Simulation summary

Within r2SCAN+rVV10, a shorted capacitor of polar (Pca21) ZrO2 (001) between N-ended TiN(111) electrodes (8 cation planes thick, rock-salt TiN strained to fit the film, abrupt single-domain model, polarization counted from cubic fluorite, at the interface that the polarization points away from) (remark: not checked against measurements; an electrode reconstructed) is found to have a number of contacts per unit area between film O and electrode Ti atoms of 7.5 per nm², a minimum d(O–Ti) across the interface (film O, electrode Ti) of 1.94 Å, a mean separation of film O and electrode Ti atoms in contact across the interface of 1.96 Å, a number of contacts per unit area between film Zr and electrode Ti atoms of 10.0 per nm², a minimum d(Zr–Ti) across the interface (film Zr, electrode Ti) of 3.05 Å and a mean separation of film Zr and electrode Ti atoms in contact across the interface of 3.60 Å.